| crystal | space group | case | method | remark | result |
|---|---|---|---|---|---|
| grain-boundary diffusion of Co along the (10-11)[1-210] symmetric tilt boundary of hcp Ru | - | - | PBEsol | the same calculation in r2SCAN missed its lab check | Ea along [1-210], with any defect formation energy included 4.27 eV; Ea along [10-1-2], with any defect formation energy included 4.87 eV; minimum activation energy over directions, referenced to bulk diffusion -0.92 eV; segregation-corrected activation energy difference, Qgb + E_seg − Q_bulk (easiest direction) -1.36 eV |
| surface reaction (CH3)2NNH2_ads → N(CH3)2_ads + NH2_ads on Mo(110) with a Cl precoverage of 8.0 × 10¹⁴ atoms/cm² | - | slab cell with a surface area of 1.12 nm² | rev-vdW-DF2 | this method missed its lab check on clean surfaces' barriers; the barrier may be too high, as the path starts above the reactants' lowest state; the layer rearranges into a higher form than its reference, and a lower one may exist | TS energy vs. gas-phase reactant 0.38 eV; ETS(covered) − ETS(clean), both relative to the gas phase 1.82 eV |
| the aqueous equilibrium [Ge(H3SiO4)2(OH)2] + H2O ⇌ [Ge(H3SiO4)2(OH)3]⁻ + H⁺ | - | ligand, in any protonation state: silicate | LC-ωPBE-D3(BJ)/SMD//B3LYP-D4 with no outer waters and a literature proton hydration energy | the same calculation in ωB97M-V/SMD missed its lab check; the method's mean absolute error on like measurements is 4.1 log units | acid dissociation constant (pKa) at 25 °C 9.3 |
| β-Si3N4 | P63/m | Ti on Si's site next to a vacancy of N, in its lowest form at each charge | r²SCAN | not checked against measurements | algebraically smallest eigenvalue of Pij, the elastic dipole tensor, in the +1 charge state with EF at the valence-band edge (positive if the crystal expands) -4.0 eV; elastic dipole tensor, middle principal component, q = +1, EF at VBM, positive if the defect expands the lattice 3.2 eV; elastic dipole tensor, max. principal value (q = +1, EF at VBM, > 0 for expansion) 5.7 eV |
| RuAl | Pm-3m | randomly placed In atoms on Ru sites, 2.8 per 100 lattice sites, or 6% of the Ru sites | PBEsol | - | mass per unit volume 7.96 g/cc; (V − V_perfect)/V_perfect at equal number of lattice sites (uncertainty ≥ 0.5 pp) 1.9 % |
| an interstitial N2 molecule in amorphous InGaZnO4 (cooled at 3 K/ps) | - | at a site beside a void where it rests at charge 0 as an N2 molecule, with N bonded to no metal, and N bonded to no metal, Fermi level at the conduction band minimum, against N2 gas | HISS | a learned potential made the glass; not checked against measurements; without dispersion; one site in one model; includes a lasting rearrangement of the glass | defect formation energy E^f[X^q] for q = 0 1.35 eV |
| bare rutile TiO2(110) | - | ordered monolayer of the thiol C11H24OS (R-SH → RS* + H*, R = 11-hydroxyundecyl, H* on a surface anion), 5.23 molecules per nm², 2 per cell | optB88-vdW on rev-vdW-DF2 geometries | this kind of calculation missed its lab check; sensitive to the slab's thickness; such changes were mostly too negative; not every molecule is bonded to the surface; protons moved, so the layer isn't quite the equation's product | Φ_coated − Φ_uncoated (step in E_vac at zero band bending) 0.89 eV |
| O-doped Si (Fd-3m, 3.9×10²⁰ cm⁻³, 0.781 at.% substitutional O) | - | neutral dopants in a periodic supercell, undoped r2SCAN lattice parameters, C2v site symmetry, without SOC | LAK on r2SCAN geometries | not checked against measurements; one dopant per cell can't show mixed charge states | no. of free carriers per dopant (host conduction or valence band) 0.00 |
| amorphous InGaZnO_x (In/Ga/Zn molar ratio 1/4/1) | - | O atom (bonded to 2 In and 1 Ga; 3.32 Å from the defect) at interstitial H (charge -1; as a hydroxyl; nearest metals Ga at 2.4 Å, Ga at 2.6 Å, Zn at 2.7 Å, Ga at 2.8 Å and In at 3.0 Å) | r²SCAN | such values missed their lab check; a learned potential made the glass; it may ionize in a larger cell; metals trap two of the electrons, and in HSE06 such forms are almost never as stable as charge +1 | C_Q (e²qQ/h) of ¹⁷O 5.30 MHz; quadrupolar asymmetry parameter ηQ 0.41 |
| beta-Ga2O3 | C2/m | Be on Ga's site next to F on O's site, charge 0, at a 4-fold site of Ga and a 3-fold site of O, Cs symmetry, local vibrational mode: the highest of 2 | RPBE at r2SCAN's lattice | its lab check passed, but had no case like this | ω_harm 889 cm-1 |
| shorted metal-ferroelectric-metal structure of Pca2_1 ZrO2(111) with Ru(0001) as top and bottom electrodes | - | 6 cation planes thick, hcp Ru strained to fit the film, abrupt single-domain model, polarization counted from cubic fluorite, with 1/2 O added and 1/2 H added for each outermost cation at its top interface, polarized toward the top interface, planes counted from the interface that the polarization points away from | r2SCAN+rVV10 | not checked against measurements | Bader charge averaged over the cations in cation plane 1 2.58 e; Bader charge averaged over the cations in cation plane 2 2.68 e; Bader charge averaged over the cations in cation plane 3 2.68 e; Bader charge averaged over the cations in cation plane 4 2.68 e; Bader charge averaged over the cations in cation plane 5 2.68 e; Bader charge averaged over the cations in cation plane 6 2.63 e |
| amorphous In-Ga-O with In:Ga = 1:2 | - | O atom (neighbours Ga at 1.85 Å (which has 4 O), Ga at 1.93 Å (5 O), Ga at 1.93 Å (5 O); 3.09 Å from the defect) at an O vacancy (charge 0; the missing O was bonded to 3 Ga; nearest metals Ga at 1.6 Å, Ga at 1.7 Å, Ga at 2.3 Å, Ga at 2.9 Å and Ga at 3.1 Å), 1 eV smearing, energy calibration from the experimental ZnO peak position | r2SCAN with a full core hole | not checked against measurements; a learned potential made the glass | O K-edge absorption cross section at the 1st of 3 peaks 1.01 Mb; O K-edge XAS intensity at the top of peak 2 of 3 (as a cross section) 0.63 Mb; O K-edge XAS peak height (absolute cross section, 3rd of 3 peaks) 0.51 Mb |
| zircon-type HfSiO4 | - | V_Si–P_Si pair, charge 0, C1 symmetry, local vibrational mode: the 2nd highest of 2 | RPBE at r2SCAN's lattice | its lab check passed, but had no case like this; may lie within the host's longitudinal optical band | ω_harm 1124 cm-1 |
| Si0.5Ge0.5(100)-(2×1), with one Cl on each dimer atom | - | recoil ejection of SiCl from the surface, kick along the outward normal to the group SiCl as a whole, which has 2 Si-Si and 1 Si-Ge bonds to the surface and whose Si lies 2.10 Å below the highest atom, 1.22 nm² cell at 0 K, one trajectory after a recoil of 8.721 eV | r2SCAN molecular dynamics | - | kinetic energy of the SiCl centre-of-mass motion normal to the surface after 120.33 fs 1.04 eV; kinetic energy of the SiCl centre-of-mass motion normal to the surface after 151.7 fs 0.81 eV |
| amorphous In-Zn-O with In:Zn = 2:1 | - | In atom (bonded to 6 O at 2.12 to 2.22 Å), quenched, defect-free, sample ID 4 | r2SCAN with semicore states | such values missed their lab check, which had only other elements; a learned potential made the glass | ¹¹⁵In quadrupolar coupling constant C_Q 158 MHz |
| bare TiN(100) | - | N atom (in C6H18N3Zr; bonded to 2 C and Zr, and to Ti of the surface; one of 2 alike) of the adsorbed product of the step Zr(NMe2)4 → Zr(NMe2)3* + NMe2*, coverage 0.86 per nm² | r2SCAN ΔSCF on r2SCAN+rVV10 geometries | its lab check passed, but had no case like this; the program warned about the relaxation's electronic state; the product may have lower forms; the hole is probably overscreened in this small cell | BE(N 1s) relative to the Fermi edge with single-line experimental calibration 399.14 eV; EB(N 1s) − EB(substrate N 1s) 1.92 eV; final-state (screening) contribution to the N 1s binding energy shift from the substrate line 1.11 eV |
| Lu-doped polar orthorhombic Hf0.5Zr0.5O2 (Pca2₁) with Lu on 6.25% of cation sites and charge-compensating vacancies on 1.56% of O sites | - | uniform switching with polar-spacer interchange, (001) film, ε_biax = 0%, one quasirandom Hf15Zr15Lu2O63 cell | LDA | not checked against measurements | ferroelectric switching barrier 48.1 meV per formula unit; relative energy of the reversed state (initial state = 0, dopants not redistributed) 15.9 meV per formula unit; spontaneous polarization Ps (half the switched charge along c) 51.8 μC/cm2 |
| diamond cubic Si | - | H_i–Pd_Si pair, most favourable atomic arrangement for each defect charge | DD-r2SCAN | the spin is unsure | charge-state -1 relaxation volume, Fermi level pinned to the valence band edge 0.2 Å^3; relaxation volume for q = -1, EF at the CBM 2.9 Å^3; lower bound over defect orientations of the formation energy change per unit tensile biaxial strain in the (001) plane, charge -1, Fermi level at VBM -53 meV/%; (dE_f/dε_∥)_max over orientations, (001) biaxial strain, tension positive, q = -1, EF = E_VBM 36 meV/%; strain sensitivity of the defect formation energy under [110] uniaxial tensile stress, signed minimum over orientations (q = -1, Fermi level at VBM) -66 meV/%; upper limit over orientations of the formation energy vs. tensile strain slope, uniaxial stress along [110], charge -1, Fermi energy at the valence band edge 78 meV/% |
| TiSi | Pnma | vacancy-assisted Au migration, replacing titanium, paired with a titanium vacancy, axes b < c < a, rich limits from the pure elements or spontaneous vacancy formation, competing compounds not considered | PBEsol on r2SCAN geometries | the same calculation in r2SCAN missed its lab check; diffusion in real samples may be far faster | activation energy of diffusion with equilibrium vacancies, Ti-rich 6.25 eV; activation energy of diffusion with equilibrium vacancies, Si-rich 4.55 eV |
| hexagonal La2O3 | - | Zn_La, charge -2, spin 1/2, about Cs symmetry, nucleus: La with 7 O at 2.38 to 2.74 Å, 5.51 Å from the atom with the most spin, mean of 2 alike | PBEsol on HSE06 geometries | this charge is never the stable one | Voronoi spin population of the atom 0.005 electrons |
| amorphous In-Zn-O with In:Zn = 1:5 | - | O atom (neighbours Zn at 2.02 Å (which has 4 O), Zn at 2.03 Å (4 O), In at 2.10 Å (5 O), In at 2.23 Å (5 O)), quenched structure 4, no defects, broadening of 1 eV, energy axis shifted so the ZnO peak matches experiment | LAK with a full core hole on r2SCAN geometries | not checked against measurements; a learned potential made the glass | O K-edge absorption cross section at the 1st of 4 peaks 0.96 Mb; O K-edge XAS intensity at the top of peak 2 of 4 (as a cross section) 0.73 Mb; O K-edge XAS peak height (absolute cross section, 3rd of 4 peaks) 0.48 Mb; cross section at the 4th of 4 maxima in the O K-edge XANES 0.40 Mb |
| NiAl growth by thermal ALD on aluminum-terminated NiAl(100) from nickel N,N'-dimethylacetamidinate, Ni(Me-amd)2, then AlI3 and finally H2 | - | doses: 10 Pa for 2 s then 100 Pa for 10 s then 100 Pa for 10 s, with 5 s purges, Me-amd: N,N'-dimethylacetamidinate | a mean-field microkinetic model on optB88-vdW//rev-vdW-DF2 (worse than guessing on published processes) | this model missed its lab check; growth from the precursor alone may be false; the precursor already loosens a ligand as it lands; the model has no sink for the precursor's carbon, so any that stays limits growth; self-limited growth, off the film's composition, with solid C favoured; growth that counts as self-limited may still rise with the dose | net Al gain per ALD cycle at a substrate temperature of 400 °C 0.34 atoms/nm²; net Ni gain per ALD cycle at a substrate temperature of 400 °C 26 atoms/nm² |
| gas-phase reaction between Al(C2H5)3 and CF3 yielding Al(CH3CH)(C2H5)2 and CHF3 by abstraction | - | - | ωB97X-D3(BJ) | - | length of the first reactant's carbon–hydrogen bond undergoing reaction 1.11 Å; C-H Mayer BO (reacting bond, reactant 1) 0.90; Al Hirshfeld charge (first reactant) 0.57 e; partial charge on the reacting carbon atom of the first reactant (Hirshfeld) -0.26 e |
| NiSi | Pnma | P hopping between interstitial positions, in its stable configuration P displaces Si and occupies its site, along [010], where diffusion is fastest, P2 pressure of 1 bar, dilute limit assumed, compound formation neglected | PBEsol + harmonic transition-state theory on rescaled r2SCAN geometries and vibrations | not checked against measurements; the lowest interstitial has a host atom off its site, which may take a high barrier to reach; in the undisturbed crystal it would dissolve less, bind to vacancies much more strongly and perhaps move faster; one saddle of the network is mostly a move of host atoms, with an assumed prefactor; reaching this path from the most stable site may cost more | log10 P (permeability in atoms/m/s, T = 100 °C) -22.1; log10 P (permeability in atoms/m/s, T = 400 °C) -4.7; log10 P (permeability in atoms/m/s, T = 800 °C) 3.5 |